{"formula": "SrAu3Ga2", "sg": "P6/mmm", "xc": "LDA", "V/N [Å3/atom]": 19.9}